DFT results

At the r²SCAN+rVV10 level, the (001) face of ErVO₄ (erbium vanadate) (I4₁/a) (remark: 4f levels left out) shows an EA (semi-local DFT) of 4.63 eV and an IE (semilocal DFT) of 7.68 eV.
According to r²SCAN+rVV10, the (110) face of TaSbO₄ (Pbcn) (remark: the crystal distorts in a learned potential) has an EA (semi-local DFT) of 3.47 eV and an IE (semilocal DFT) of 6.01 eV.
At the r²SCAN+rVV10 level, the (100) face of perovskite holmium manganite (remark: 4f levels left out) shows an EA (semi-local DFT) of 3.74 eV and an IE (semilocal DFT) of 4.59 eV.
At the r²SCAN level, the (010) face of Ta₂Si₂O₇ (Cmc2₁) (remark: the crystal distorts in a learned potential) shows an EA (semi-local DFT) of 4.59 eV and an IE (semilocal DFT) of 5.59 eV.
At the r²SCAN+rVV10 level, the (100) face of BeCr₂O₄ (beryllium chromite) (Pnma) (remark: about 1.5 eV more on a face of like energy) shows an EA (semi-local DFT) of 1.98 eV and an IE (semilocal DFT) of 4.58 eV.
According to r²SCAN+rVV10, the (0001) surface of Tl2PbCr2O8 (R-3m) (remark: the crystal distorts in a learned potential) has an EA (semi-local DFT) of 3.79 eV and an IE (semilocal DFT) of 5.93 eV.
According to r²SCAN+rVV10, the (0001) face of CdI (P3̄m1) has an EA (semi-local DFT) of 3.74 eV and an IE (semilocal DFT) of 5.76 eV.
According to r²SCAN+rVV10, the (010) face of BiTaO₄ (bismuth orthotantalate) (Pnna) has an EA (semi-local DFT) of 1.76 eV and an IE (semilocal DFT) of 5.38 eV.
According to r²SCAN+rVV10, the (001) face of Ga₃AgP₂Te₂ (P4̄m2) has an EA (semi-local DFT) of 3.51 eV and an IE (semilocal DFT) of 3.99 eV.
At the r²SCAN+rVV10 level, the (103) face of Al₂CuAgS₄ (I4̄2m) shows an EA (semi-local DFT) of 3.60 eV and an IE (semilocal DFT) of 5.43 eV.
According to r²SCAN+rVV10, the (010) face of Ga₂Te₃ (digallium tritelluride) (Cc) has an EA (semi-local DFT) of 4.08 eV and an IE (semilocal DFT) of 4.98 eV.
At the r²SCAN+rVV10 level, the (100) face of Hg₃OCl₄ (P2₁3) (remark: about 0.5 eV more on a face of like energy) shows an EA (semi-local DFT) of 5.55 eV and an IE (semilocal DFT) of 7.43 eV.
At the r²SCAN+rVV10 level, the (001) face of ZrLaTlO₄ (P4/nmm) shows an EA (semi-local DFT) of 1.86 eV and an IE (semilocal DFT) of 4.35 eV.
At the r²SCAN+rVV10 level, the (130) face of CuYBaTe₃ (Cmcm) (remark: about 1.0 eV more on a face of like energy) shows an EA (semi-local DFT) of 3.28 eV and an IE (semilocal DFT) of 4.04 eV.
According to r²SCAN+rVV10, the (001) surface of HoCrO4Cl (C2/m) (remark: 4f levels left out) has an EA (semi-local DFT) of 6.22 eV and an IE (semilocal DFT) of 7.78 eV.
At the r²SCAN+rVV10 level, the (010) face of Ta₃O₆N (Cm) shows an EA (semi-local DFT) of 4.53 eV and an IE (semilocal DFT) of 7.04 eV.
According to r²SCAN+rVV10, the (110) face of In₈As₇P (F4̄3m) has an EA (semi-local DFT) of 4.72 eV and an IE (semilocal DFT) of 5.10 eV.
According to r²SCAN+rVV10, the (010) face of InMgLiO₃ (Imm2) has an EA (semi-local DFT) of 2.32 eV and an IE (semilocal DFT) of 5.65 eV.
According to r²SCAN+rVV10, the (101̄) face of Ta₃ScO₉ (C2/c) has an EA (semi-local DFT) of 3.55 eV and an IE (semilocal DFT) of 7.86 eV.
At the r²SCAN level, the (110) face of ZnSr₂TeO₆ (C2/m) shows an EA (semi-local DFT) of 2.92 eV and an IE (semilocal DFT) of 5.47 eV.
At the r²SCAN+U level, the (001) surface of CaWO4 (I41/a) shows an EA (semi-local DFT) of 3.23 eV and an IE (semilocal DFT) of 7.91 eV.
According to r²SCAN+rVV10, the (110) face of B3 beryllium telluride has an EA (semi-local DFT) of 3.14 eV and an IE (semilocal DFT) of 5.43 eV.
At the r²SCAN+rVV10 level, the (0001) surface of 4H-SnS2 (P63mc) shows an EA (semi-local DFT) of 5.45 eV and an IE (semilocal DFT) of 6.87 eV. In experiments on SnS2 (P-3m1), the electron affinity is 4.24 eV and the ionisation energy is 6.44 eV (single crystal, 300 K, slight surface contamination, possible band bending, XPS).
At the r²SCAN+rVV10 level, the (101̄1) face of Mg₂BaCl₆ (P3̄1m) (remark: about 0.4 eV less on a face of like energy) shows an EA (semi-local DFT) of 1.78 eV and an IE (semilocal DFT) of 8.02 eV.
At the r²SCAN+rVV10 level, the (0001) surface of In2TeS (P3m1) (remark: from the mean of two unlike faces) shows an EA (semi-local DFT) of 4.04 eV and an IE (semilocal DFT) of 4.88 eV.
According to r²SCAN+rVV10, the (001) face of Ba₂O₂F₂ (C2/m) (remark: about 0.9 eV less on a face of like energy) has an EA (semi-local DFT) of 1.27 eV and an IE (semilocal DFT) of 5.09 eV.
According to r²SCAN+rVV10, the (11-20) surface of ZnAlAsS (R3m) has an EA (semi-local DFT) of 3.76 eV and an IE (semilocal DFT) of 5.60 eV.
At the r²SCAN+rVV10 level, the (101) face of VBaKO₄ (Pnma) (remark: about 0.9 eV less on a face of like energy) shows an EA (semi-local DFT) of 1.67 eV and an IE (semilocal DFT) of 6.08 eV.
At the r²SCAN+rVV10 level, the (100) face of Ta₆Sr₄O₁₉ (I23) (remark: about 0.6 eV less on a face of like energy) shows an EA (semi-local DFT) of 4.43 eV and an IE (semilocal DFT) of 7.26 eV.
At the r²SCAN level, the (111) face of MgSrBaTeO₆ (F4̄3m) (remark: from the mean of two faces 0.5 eV apart; about 2.2 eV more on a face of like energy) shows an EA (semi-local DFT) of 1.05 eV and an IE (semilocal DFT) of 4.35 eV.
At the r²SCAN+rVV10 level, the (001) surface of Ba3Y2O6 (I4/mmm) (remark: edges about 0.4 eV higher on a face of like energy) shows an EA (semi-local DFT) of 1.48 eV and an IE (semilocal DFT) of 4.43 eV.
According to r²SCAN+rVV10, the (100) surface of Ag6CdCl8 (Fm-3m) has an EA (semi-local DFT) of 4.10 eV and an IE (semilocal DFT) of 5.71 eV.